At the RPBE ΔSCF on r2SCAN+rVV10 geometries level, an O atom (bonded to 3 Si of the surface) of reacted O3 (split into 2 × O (on Si) and O (on Co and Si)) on adsorbate-free (111) surface of CoSi2 with Si/Co/Si as its top three atomic layers (coverage 0.91 per nm²) (remark: not checked against measurements; other products may be lower) shows a core-level O 1s binding-energy shift (relative to O bonded to 2 O in gaseous O3, after adding the adsorbate-free surface's work function) of -10.73 eV.
According to optB86b-vdW on r2SCAN geometries, Si impurity in TaC (tantalum carbide) in Fm-3m (rich limits set by the pure elements or spontaneous vacancies, ignoring other compounds) (remark: the same calculation in r2SCAN missed its lab check; this route is in doubt) has an equilibrium activation energy for diffusion by the Ta vacancy mechanism, relative to its most stable site (Ta-rich limit) of 7.45 eV and an equilibrium Ea for Ta-vacancy-assisted diffusion from the ground-state site, C-rich of 6.85 eV.
According to r2SCAN+rVV10 with HSE06 band edges, interstitial Ru in rhombohedral antimony telluride in R-3m (remark: a lower state may be missing; a further charge may be stable; a charge may not be stable; this method missed its lab check) has a most positive stable charge of 1 e and a lowest stable defect charge state of -2 e.
At the r2SCAN+rVV10 level, a single aluminum adatom on one pseudomorphic layer of Al on Ru(0001) (remark: the added element's arrangement is assumed) shows a shortest distance to an Al atom at the transition state of the lowest-barrier hop of 2.78 Å, a vertical distance above the clean surface's outermost atom at the saddle of the minimum-barrier hop of 2.33 Å and an abs(ms) of the adatom from Hirshfeld partitioning, saddle point of the lowest-barrier hop of 0.00 μB.
At the transition-state theory on optB88-vdW//r2SCAN+rVV10 level, bis(ethylcyclopentadienyl)ruthenium adsorbed on a full inhibitor layer of dichlorodimethylsilane (bound by SiMe2Cl2 + H* → SiC2H6Cl* + HCl; 2.6 per nm²) on amorphous Si3N4 with 4.3 NH2 and 4.3 NH per nm² (1.16 nm² cell) (remark: not checked against measurements; one patch of a glass that a learned potential made; the slab has a lower form; with estimated vibrations) shows a molecular desorption activation energy from the local Arrhenius slope at 250 °C of 0.98 eV, a decadic logarithm of the molecular desorption rate constant in s⁻¹ at 150 °C of 6.5, a decadic logarithm of the molecular desorption rate constant in s⁻¹ at 250 °C of 8.8 and a decadic logarithm of the molecular desorption rate constant in s⁻¹ at 350 °C of 10.3.
According to PBEsol on rescaled r2SCAN geometries, N bound to the Pd vacancy in Pd2Si (palladium silicide) in P-62m (the lowest of the inequivalent Pd sites) (remark: not checked against measurements) has a log₁₀(N_vac/N_host) for a trapped N fraction of 0.5 at T = 100 °C of -7.0, a log₁₀(N_vac/N_host) for a trapped N fraction of 0.5 at T = 400 °C of -4.1 and a log₁₀(N_vac/N_host) for a trapped N fraction of 0.5 at T = 800 °C of -2.8.
At the HSE06 level, a Ni-for-Ga substitution in ZB gallium arsenide (net spin 3 μB at charge 0 and 2 μB at charge -1) shows a generalized coordinate change ΔQ, charge states 0/-1 of 2.90 amu^½ Å and a peak atomic displacement for the 0/-1 charge-state pair of 0.16 Å.
At the r2SCAN + a Boltzmann size-effect model level, D019 Ir3Mo ((0001) top surface, current along [11-20], single crystal with fully diffuse surfaces) (remark: not checked against measurements; its bulk resistivity comes from a calculation that missed its lab check) shows a ρ_film (5 nm, 295 K) of 20.8 μΩ-cm, a ρ_film (10 nm, 295 K) of 18.0 μΩ-cm and a ρ_film (20 nm, 295 K) of 16.5 μΩ-cm.
According to r2SCAN, an O atom (bonded to 3 In and 1 Zn; 3.54 Å from the defect) at an O vacancy (charge 0; the missing O was bonded to 2 In and 1 Ga; nearest metals Ga at 1.6 Å, In at 1.8 Å, In at 2.4 Å, Ga at 3.3 Å and Zn at 3.4 Å) in a-InGaZnO4 cooled at a rate of 3 × 10¹² K/s (remark: such values missed their lab check; a learned potential made the glass) has an oxygen-17 quadrupolar coupling C_Q of -2.52 MHz and a η (EFG) of 0.78.
At the harmonic transition-state theory on optB88-vdW//rev-vdW-DF2 level, the reaction WO(C2H5)Cl3* → WOCl3* + C2H5* on W(110) (remark: the same calculation in rev-vdW-DF2 missed its lab check on barriers; a lower path, on which other bonds change too, may exist; only an estimate, as no saddle converged) shows a decadic logarithm of the forward rate coefficient in s⁻¹ at 200 °C of 1.3, a decadic logarithm of the forward rate coefficient in s⁻¹ at 300 °C of 3.3, a decadic logarithm of the forward rate coefficient in s⁻¹ at 400 °C of 4.6 and a log10 of the reverse reaction rate per site in s⁻¹ at unit coverages and 300 °C of -4.5.
According to RPBE on r2SCAN+rVV10 geometries, one K atom on a free-standing pristine ZrS2 monolayer with the octahedral 1T structure (remark: the same calculation in r2SCAN+rVV10 missed its lab check; may not be converged) has a saddle-point energy for passing through, measured from the free-atom limit of 3.02 eV.
At the B2GP-PLYP-D3(BJ)//ωB97X-D3(BJ) level, the vapor-phase elimination of atomic I from CoI(CO)3 to give Co(CO)3 (remark: not checked against measurements; a ground state's spin is unsure; spin-contaminated) shows a BDE(0 K) of 2.69 eV.
At the RPBE//r2SCAN+rVV10 level, the reaction Zr(C2H5)2* + F* + Zn(C2H5)2(g) → Zr(C2H5)3* + ZnF(C2H5)(g) at the added Zr atom (originally bonded to 6 F) on β-ZrF4(100) with one additional formula unit of ZrF4 (1.54 nm² cell) (remark: not checked against measurements) shows a ligand uptake energy (negative = exothermic) of 1.09 eV.
According to optB88-vdW//rev-vdW-DF2, the splitting of surface-bound Ir(CH3C(CH2)CH3)(CO)3 into Ir(CO)3 and CH3C(CH2)CH3 adsorbates on the aluminum/iridium-terminated (110) face of IrAl (remark: this method puts whole depositions too far uphill) has a surface reaction energy ΔE, each adsorbate in its own cell of -0.44 eV.
According to optB88-vdW//rev-vdW-DF2, MoO2(CH3C(O)CHC(CH2)O)(acac) adsorbed on Mo(321) (acac: acetylacetonate) (remark: the same calculation in rev-vdW-DF2 missed its lab check) has a formation energy taking Mo(s), CH4(g), H2O(g) and H2(g) as the reference states of 2.13 eV.
According to r2SCAN-D4//ωB97X-D3(BJ), the gas-phase electron-impact dissociative ionization e + OsOCl → OsCl⁺ + O + 2e (remark: not checked against measurements) has an Eth (thermochemical, 0 K) of 14.93 eV.
At the harmonic transition-state theory on optB88-vdW//rev-vdW-DF2 level, the MoSi2(110) surface step C2H4(a) → CH2CH(a) + H(a) (tetragonal phase, Mo/Si-terminated) (remark: the same calculation in rev-vdW-DF2 missed its lab check on barriers) shows a decadic logarithm of the forward rate coefficient in s⁻¹ at 200 °C of 8.1, a decadic logarithm of the forward rate coefficient in s⁻¹ at 300 °C of 9.0, a decadic logarithm of the forward rate coefficient in s⁻¹ at 400 °C of 9.7, a log10 of the reverse reaction rate per site in s⁻¹ at unit coverages and 300 °C of 8.7 and a log10 of the reactive sticking coefficient at 300 °C of 0.0.
According to rev-vdW-DF2, the band of the rock of CH3 bonded to O (16 modes per cell) on (101) surface of α-cristobalite SiO2 with 4.9 OCH3 groups per nm² (1.6 nm² cell) (remark: not checked against measurements) has an infrared intensity per cell for polarization perpendicular to the surface of 270 km/mol.
At the r2SCAN on r2SCAN+rVV10 geometries level, a free-standing cubic (P-43m) ZrO2(111) slab with 3 cation layers (bare, held to its symmetry) (remark: not checked against measurements) shows an energy of the parent bulk crystal relative to the bulk monoclinic (P21/c) phase of 112.2 meV per cation.
At the r2SCAN+rVV10 with HSE06 band edges level, interstitial Ru in zinc-blende GaSb in F-43m (remark: an unsure finite-size correction; a lower state may be missing; the guest may have taken a host atom's site) shows a ZPL position for electron capture by a center of charge +1 of 0.65 eV, a Franck–Condon shift for electron capture at charge +1 of 0.16 eV and an emission linewidth at room temperature for electron capture by the +1 charge state of 0.22 eV.
According to r2SCAN-D4//ωB97X-D3(BJ), the reactant complex (RC) of the protolysis WCl5(g) + N2H4(g) → W(NH2NH)Cl4(g) + HCl(g) (doublet) (remark: not checked against measurements; strong spin-orbit coupling is left out) has an enthalpy relative to the separated reactants at 298 K of -126.9 kJ mol⁻¹.
According to r2SCAN with HSE06 band edges, interstitial W in Ta3N5 in Cmcm (remark: a lower state may be missing; an unsure finite-size correction) has a ZPL position for hole capture by a center of charge +4 of 1.15 eV, a lattice reorganization energy λ (h⁺ capture, initial q = +4) of 0.39 eV, an avg. phonon energy (h⁺ capture at q = +4) of 63 meV, a lower bound to the Huang-Rhys S factor for hole capture at a centre in charge state +4 of 6.2, a classical energy barrier for hole capture by multiphonon emission at charge +4 of 0.37 eV and a PL FWHM (300 K, hole capture, initial charge +4) of 0.40 eV.
At the r2SCAN level, a Hf-for-Al substitution in α-alumina (net spin 0 μB at charge -1 and 1 μB at charge -2) (remark: one charge would lose its carrier to a band; this method missed its lab check) shows a trap level Et − Ev (-/2-) of 7.17 eV and a trap depth Ec − Et (-/2-) of -0.01 eV.
At the HSE06 level, a defect pair of a Ti-for-Al substitution and a Li-for-Al substitution in 2H-aluminum nitride (in its lowest form at each charge) (remark: its two charges lie on unlike sites or axes; not checked against measurements) shows a (0/-1) charge transition level above the VBM at -1.5% hydrostatic volume change of 1.305 eV, a (0/-1) charge transition level above the VBM at +1.5% hydrostatic volume change of 1.336 eV, a thermodynamic transition level ε(0/-1) relative to the valence band maximum under -2% biaxial strain in the (001) plane of 1.433 eV, a thermodynamic transition level ε(0/-1) relative to the valence band maximum under +2% biaxial strain in the (001) plane of 1.174 eV, a Fermi level above EV at which the stable charge state changes between 0 and -1, for the lowest-energy defect orientation at -1% strain under uniaxial stress along [100] of 1.342 eV and a Fermi level above EV at which the stable charge state changes between 0 and -1, for the lowest-energy defect orientation at +1% strain under uniaxial stress along [100] of 1.283 eV.